{"formula": "clean Al(111) surface", "case": "etch step NF3(g) → F (on 1 Al) + NF2 (on 2 Al) (NF3 breaking its N-F bond), 1.10 nm² supercell", "xc": "rev-vdW-DF2//r²SCAN+rVV10", "remark": "not checked against measurements", "forward activation barrier starting from the adsorbed reactant [eV]": 0.03, "apparent activation barrier relative to the separated reactants [eV]": -0.08, "Ea,rev [eV]": 3.86, "effective barrier, defined as the largest rise from any state to a later state [eV]": 0.03}
{"formula": "α-cristobalite SiO2(101) with 4.9 single silanols per nm²", "case": "reaction O-Mo(NtBu)2(NMe2)* + H2O + H2O → O-Mo(NtBu)2(OH)* + HNMe2 + H2O (co-reactant's ligand exchange; following O-H* + Mo(NtBu)2(NMe2)2 → O-Mo(NtBu)2(NMe2)* + HNMe2; the grafted Mo is bonded to one O of the surface), 1.63 nm² cell", "xc": "ωB97M-V//r²SCAN+rVV10", "remark": "r2SCAN+rVV10 missed its lab check on barriers", "surface reaction barrier from the adsorbed reactant, E_act [eV]": 0.10, "relative energy of the transition state (zero = separated reactants) [eV]": -0.58, "Eb,rev referenced to the adsorbed products [eV]": 0.84, "effective energy barrier including the desorption step (largest climb from any state to any later state) [eV]": 1.63}
{"formula": "borophosphosilicate glass with three B and two P to 14 Si (modelled as Si28B6P4O75)", "case": "reaction P=O + H2O → P(OH)-OH of one molecule with one P=O bond, at one 1.46 Å bond picked for a low product, with the attacked P bonded to 4 O, and the double bond's O to 1 P", "xc": "r²SCAN on r²SCAN+rVV10 geometries", "remark": "barely checked against measurements; the glass is a bond-switching model; other bonds change too; probably about 0.2 eV too low, to judge by coupled cluster on molecules; includes the molecule's move from another atom, where it may react more easily", "activation energy relative to the molecule's lowest-energy state next to the bond [eV]": 2.45}
{"formula": "a-SiCN:H (39 at.% H, Si36N22C28H54)", "case": "reaction Si-N + HF → Si-F + H-N of one molecule with one Si-N bond, for the bond with the lowest-energy transition state found", "xc": "r²SCAN+rVV10", "remark": "barely checked against measurements; the glass is a bond-switching model; probably about 0.2 eV too low, to judge by coupled cluster on molecules; the molecule may have easier ways to react", "activation energy relative to the molecule's lowest-energy state next to the bond [eV]": 0.41}
{"formula": "amorphous Al2O3 with 7.2×10¹⁴ OH/cm²", "case": "reaction Ru(tmm)(CO)3 → Ru(tmm)(CO)2* + CO (Ru(tmm)(CO)3 = tricarbonyl(trimethylenemethane)ruthenium), surface cell area 1.11 nm²", "xc": "HSE06-D3(BJ)//r²SCAN+rVV10", "remark": "r2SCAN+rVV10 missed its lab check on barriers; a lower path may exist; one patch of a glass that a learned potential made; the slab has a lower form", "ETS − EIS, with the adsorbed state as initial state (IS) [eV]": 1.59, "ΔETS (vs. separated reactants) [eV]": 0.75}
{"formula": "H-covered AlN(0001)", "case": "reaction GaCH3(g) + H* → GaH(CH3)* (insertion in a surface bond) at a surface Al atom, H on three top atoms in four, 1.00 nm² cell", "xc": "r²SCAN+rVV10", "remark": "not checked against measurements; the saddle may be that of another motion", "surface reaction barrier from the adsorbed reactant, E_act [eV]": 1.43, "relative energy of the transition state (zero = separated reactants) [eV]": -1.50}
{"formula": "bare (111) facet of bixbyite-structured In2O3", "case": "ligand transfer O* + Hacac → O-H* + acac*, which hands acac to a top In atom (originally bonded to 5 O), 1.78 nm² supercell", "xc": "RPBE//r²SCAN+rVV10", "remark": "not checked against measurements", "forward activation barrier starting from the adsorbed reactant [eV]": 0.20, "apparent activation barrier relative to the separated reactants [eV]": 0.43, "Ea,rev [eV]": 0.32, "effective barrier, defined as the largest rise from any state to a later state [eV]": 0.43}
{"formula": "otherwise clean Ge(001)-2×1", "case": "reaction BH2* → BH* + H* (decomposition of an adsorbed fragment; the group's H moves to a surface Ge atom that is three or more bonds from its site, and its B atom bonds to a surface Ge atom that is two bonds from its site) at the two atoms of one dimer (Ge-BH2 and Ge-H), 2.56 nm² cell", "xc": "r²SCAN+rVV10", "remark": "this method missed its lab check on barriers; a state with two lone dangling bonds may have a lower, spin-polarized form; the surface rearranged as it relaxed", "forward activation energy [eV]": 2.00, "reverse reaction barrier [eV]": 1.53}
{"formula": "bare Mo(110)", "case": "reaction Mo(NMe2)4 → C8H23MoN4* + H* (by C-H scission; Mo(NMe2)4 = tetrakis(dimethylamido)molybdenum) at a full inhibitor layer of butanethiol (bound by BuSH → C4H9S* + ½ H2; 5.9 per nm²), less one molecule per cell,, 1.54 nm² cell", "xc": "optB88-vdW//r²SCAN+rVV10", "remark": "not checked against measurements; a higher saddle may lie on the way; an unconfirmed saddle; its electronic state is in doubt", "ETS − EIS, with the adsorbed state as initial state (IS) [eV]": 3.63}
{"formula": "clean Ru(0001) surface", "case": "reaction CH3O3S* → CH3* + O3S* at a full inhibitor layer of methanesulfonic acid (bound by MeSO3H → CH3SO3* + ½ H2; 5.7 per nm²), surface cell area 1.57 nm²", "xc": "RPBE//r²SCAN+rVV10", "remark": "r2SCAN+rVV10 missed its lab check on layers' densities and losses", "barrier height [eV]": 1.34}
{"formula": "a-Si3N4 with 4.3 NH2/nm² and 4.3 NH/nm²", "case": "reaction NH2* + Si(OH)(OtBu)3 → C12H27O4Si* + NH3 (Si(OH)(OtBu)3 = tris(tert-butoxy)(hydroxy)silane), surface cell area 1.16 nm²", "xc": "r²SCAN+rVV10", "remark": "this method missed its lab check on barriers; a lower path may exist; crowded by its periodic images; its edge-sharing tetrahedra may be unusually reactive; one patch of a glass that a learned potential made; the slab has a lower form", "ETS − EIS, with the adsorbed state as initial state (IS) [eV]": 1.16, "ΔETS (vs. separated reactants) [eV]": -0.28}
{"formula": "Al2SiO5 with an amorphous structure", "case": "reaction Si-O + HF → Si-F + H-O of one molecule with one Si-O bond, one representative site, d(Si–O) = 1.63 Å, ∠Si–O–Si = 170°, attacked Si bound to 4 O, leaving O to 2 Si", "xc": "r²SCAN on r²SCAN+rVV10 geometries", "remark": "barely checked against measurements; a learned potential made the glass; other bonds change too; probably about 0.2 eV too low, to judge by coupled cluster on molecules; the search is unsure in glasses with a metal; the highest of 2 saddles; includes the molecule's move from another atom, where it may react more easily", "activation energy relative to the molecule's lowest-energy state next to the bond [eV]": 1.32}
{"formula": "H-covered Si(001)-2×1 with rebonded SB steps", "case": "reaction Si3H8(g) + H* → Si2H5* + SiH4(g) (exchange with a surface group; the molecule's Si atom gives one of its own H atoms to the leaving group, and takes the surface's) at a surface Si atom that is rebonded to a step, 4.73 nm² cell", "xc": "r²SCAN+rVV10", "remark": "not checked against measurements", "surface reaction barrier from the adsorbed reactant, E_act [eV]": 1.81, "relative energy of the transition state (zero = separated reactants) [eV]": 1.38, "Eb,rev referenced to the adsorbed products [eV]": 2.02, "effective energy barrier including the desorption step (largest climb from any state to any later state) [eV]": 1.81}
{"formula": "Si0.75Ge0.25 (001) surface, 2×1 reconstruction, no adsorbates", "case": "reaction AsH3(g) → AsH2* + H* (dissociative adsorption) at the two atoms of one dimer (bare Si and bare Si), 2.41 nm² supercell", "xc": "HSE06-D3(BJ)//r²SCAN+rVV10", "remark": "r2SCAN+rVV10 missed its lab check on barriers; one random arrangement of the alloy", "surface reaction barrier from the adsorbed reactant, E_act [eV]": 0.68, "relative energy of the transition state (zero = separated reactants) [eV]": -0.49, "reverse reaction barrier [eV]": 2.04}
{"formula": "hydroxylated β-Ga2O3(010), with 5.8 terminal OH and 5.8 bridging OH per nm²", "case": "reaction OH* + aniline → NHPh* + H2O (surface group's replacement), 1.37 nm² cell", "xc": "rev-vdW-DF2//r²SCAN+rVV10", "remark": "not checked against measurements; a higher saddle may lie on the way; the barrier may be largely the molecule's release from another site", "surface reaction barrier from the adsorbed reactant, E_act [eV]": 1.00, "relative energy of the transition state (zero = separated reactants) [eV]": -0.16, "Eb,rev referenced to the adsorbed products [eV]": 0.05, "effective energy barrier including the desorption step (largest climb from any state to any later state) [eV]": 1.36}
{"formula": "bare monoclinic ZrO2(-111)", "case": "etch step CH2F2(g) → CH2F (on 1 O) + F (on 1 Zr) (CH2F2 breaking its C-F bond), 1.33 nm² cell", "xc": "rev-vdW-DF2//r²SCAN+rVV10", "remark": "not checked against measurements", "E(TS) − E(adsorbed reactants) [eV]": 1.29, "transition state energy ETS referenced to the free reactants [eV]": 0.63, "activation energy of the reverse reaction [eV]": 2.57, "overall Ea (max. rise from any state to a later state) [eV]": 1.29}
{"formula": "clean (10-10)-oriented InN surface", "case": "reaction Si (adatom) + In (top layer) → Si (top layer) + In (adatom) (an adatom's exchange into the top layer), 1.61 nm² supercell", "xc": "HSE06-D3(BJ)//r²SCAN+rVV10", "remark": "not checked against measurements; a carrier lies partly on the slab's underside; its electronic state is in doubt", "activation energy referenced to an intermediate [eV]": 1.00, "reverse reaction barrier [eV]": 3.18}
{"formula": "otherwise uncovered silicon (001) surface with 2×1 periodicity", "case": "reaction SiH3* → SiH2* + H* (decomposition of an adsorbed fragment; the group's H moves to a surface Si atom that is three or more bonds from its site, and its Si atom bonds to a surface Si atom that is two bonds from its site) at the two atoms of one dimer (Ge-SiH3 and Ge-H), 2.36 nm² supercell", "xc": "r²SCAN+rVV10", "remark": "this method missed its lab check on barriers; a bare dimer is flat rather than buckled in some state; a lower path may exist; a spin crossing wasn't calculated", "forward activation energy [eV]": 0.86, "reverse reaction barrier [eV]": 1.58}
{"formula": "native oxide of Co metal (wurtzite CoO(0001) model, 5.7 bridging OH groups per nm²)", "case": "reaction BuSH → SBu* + H* (by S-H scission; BuSH = butanethiol), surface cell area 1.40 nm²", "xc": "optB88-vdW//r²SCAN+rVV10", "remark": "r2SCAN+rVV10 missed its lab check on barriers; a lower path may exist; an unconfirmed saddle; includes a rearrangement of the surface; this method nearly closes the oxide's gap", "ETS − EIS, with the adsorbed state as initial state (IS) [eV]": 0.32}
{"formula": "Cu2O(100) with 5.6 bridging OH per nm² (a model of copper's native oxide)", "case": "reaction RuCpEt(CO)2 → Ru(C5H5)(CO)2* + Et* (RuCpEt(CO)2 = dicarbonyl(cyclopentadienyl)(ethyl)ruthenium), 1.43 nm² cell", "xc": "rev-vdW-DF2//r²SCAN+rVV10", "remark": "r2SCAN+rVV10 missed its lab check on barriers; the saddle covers only part of the step", "ETS − EIS, with the adsorbed state as initial state (IS) [eV]": 1.34, "ΔETS (vs. separated reactants) [eV]": 0.68}
{"formula": "m-HfO2(-111) fluorinated to 18.3 F per nm²", "case": "ligand transfer F* + HCOOH → HCOO* + HF, which hands HCOO to a top Hf atom (originally bonded to 5 F and 3 O), 1.31 nm² supercell", "xc": "rev-vdW-DF2//r²SCAN+rVV10", "remark": "r2SCAN+rVV10 missed its lab check on barriers; the saddle may be that of another motion; the starting site has a lower form; the surface is metastable, as it has a lower form", "forward activation barrier starting from the adsorbed reactant [eV]": 1.38, "apparent activation barrier relative to the separated reactants [eV]": 0.34, "reverse barrier height referenced to the adsorbed products [eV]": 0.09}
{"formula": "otherwise adsorbate-free GaAs(110) surface", "case": "reaction AsH3(g) + CH3* → AsH2* + CH4(g) (exchange with a surface group; the molecule's H atom bonds to the surface group's C atom, and the rest of the molecule stays on the surface) at a surface Ga atom, neighbouring As atom carrying H, lateral cell area 1.35 nm²", "xc": "HSE06-D3(BJ)//r²SCAN+rVV10", "remark": "not checked against measurements; the barrier may be largely the molecule's release from another site", "surface reaction barrier from the adsorbed reactant, E_act [eV]": 1.84, "relative energy of the transition state (zero = separated reactants) [eV]": 0.92, "Eb,rev referenced to the adsorbed products [eV]": 1.87}
{"formula": "pristine InP(110) surface", "case": "etch step NF3(g) → F (on 1 In) + NF2 (on 1 P) (NF3 breaking its N-F bond), 1.47 nm² supercell", "xc": "ωB97M-V//r²SCAN+rVV10", "remark": "not checked against measurements", "forward activation barrier starting from the adsorbed reactant [eV]": 0.34, "apparent activation barrier relative to the separated reactants [eV]": 0.07, "Ea,rev [eV]": 2.28, "effective barrier, defined as the largest rise from any state to a later state [eV]": 0.34}
{"formula": "4H-SiC(0001) surface with one OH group bonded to each topmost Si", "case": "reaction O-H* + HfCl4 → O-HfCl3* + HCl, surface cell area 0.98 nm²", "xc": "r²SCAN+rVV10", "remark": "this method missed its lab check on barriers; an unconfirmed saddle; on the hexagonally stacked one of this polytype's two terraces", "ETS − EIS, with the adsorbed state as initial state (IS) [eV]": 0.29, "ΔETS (vs. separated reactants) [eV]": -0.83}
{"formula": "disordered RuO2 layer on Ru(0001), with 3.8 OH per nm² (a model of ruthenium's native oxide)", "case": "reaction O-H* + HfCl4 → O-HfCl3* + HCl, 1.57 nm² cell", "xc": "r²SCAN+rVV10", "remark": "this method missed its lab check on barriers; a structure isn't fully relaxed; includes a change of the surface's moments; one patch of a glass that a learned potential made", "ETS − EIS, with the adsorbed state as initial state (IS) [eV]": 1.12}
{"formula": "amorphous WO3 with 4.1 OH per nm² (a model of tungsten's native oxide)", "case": "reaction HfI4 → HfI3* + I*, 1.46 nm² cell", "xc": "r²SCAN+rVV10", "remark": "this method missed its lab check on barriers; from a constrained structure, not a true saddle; one patch of a glass that a learned potential made", "ETS − EIS, with the adsorbed state as initial state (IS) [eV]": 0.25, "ΔETS (vs. separated reactants) [eV]": -1.03}
{"formula": "Nb(110) with 3.3 Cl per nm² on its terrace", "case": "etch step *NbCl2 + *Cl → NbCl3(g) (the Nb is an adatom, and takes Cl from the terrace), 1.23 nm² cell", "xc": "RPBE//r²SCAN+rVV10", "remark": "not checked against measurements", "barrier height [eV]": 0.43, "reverse barrier height referenced to the adsorbed products [eV]": 0.07}
{"formula": "bare hexagonal La2O3(0001)", "case": "reaction HfCl4 → HfCl3* + Cl* (dissociative adsorption), 1.20 nm² cell", "xc": "r²SCAN+rVV10", "remark": "this method missed its lab check on barriers; a lower path may exist; the saddle may be that of another motion", "surface reaction barrier from the adsorbed reactant, E_act [eV]": 0.71, "relative energy of the transition state (zero = separated reactants) [eV]": -2.17, "reverse reaction barrier [eV]": 0.03}
{"formula": "bare Cu(100)", "case": "reaction Hf(NEtMe)4 → Hf(NEtMe)3* + NEtMe* (Hf(NEtMe)4 = tetrakis(ethylmethylamido)hafnium), 1.01 nm² cell", "xc": "RPBE//r²SCAN+rVV10", "remark": "r2SCAN+rVV10 missed its lab check on barriers; crowded by its periodic images", "ETS − EIS, with the adsorbed state as initial state (IS) [eV]": 0.76, "ΔETS (vs. separated reactants) [eV]": 2.44}
{"formula": "amorphous InGaZnO4 with 6.9 OH per nm²", "case": "reaction O-H* + SiMe3(NMe2) → O-SiMe3* + HNMe2 (first ligand exchange), 1.16 nm² cell", "xc": "r²SCAN+rVV10", "remark": "this method missed its lab check on barriers; one patch of a glass that a learned potential made", "surface reaction barrier from the adsorbed reactant, E_act [eV]": 0.58, "relative energy of the transition state (zero = separated reactants) [eV]": -0.44, "Eb,rev referenced to the adsorbed products [eV]": 1.06, "effective energy barrier including the desorption step (largest climb from any state to any later state) [eV]": 0.58}
{"formula": "clean Co(0001) surface", "case": "reaction Mo(MeCp)(CO)2(NO) → Mo(MeCp)(CO)(NO)* + CO* (Mo(MeCp)(CO)2(NO) = dicarbonyl(methylcyclopentadienyl)(nitrosyl)molybdenum), surface cell area 0.84 nm²", "xc": "rev-vdW-DF2//r²SCAN+rVV10", "remark": "r2SCAN+rVV10 missed its lab check on barriers; a higher saddle may lie on the way", "ETS − EIS, with the adsorbed state as initial state (IS) [eV]": 0.35, "ΔETS (vs. separated reactants) [eV]": -2.72}
{"formula": "hydroxylated anatase TiO2(001) with 4.7 terminal OH/nm²", "case": "reaction O-H* + SiMe3(NMe2) → O-SiMe3* + HNMe2 (first ligand exchange), 1.28 nm² supercell", "xc": "r²SCAN+rVV10", "remark": "this method missed its lab check on barriers; a barrierless path may exist; a higher saddle may lie on the way; a lower path may exist; the saddle covers only a later part of the step", "activation energy referenced to an intermediate [eV]": 0.79, "relative energy of the transition state (zero = separated reactants) [eV]": -0.53, "Eb,rev referenced to the adsorbed products [eV]": 0.93}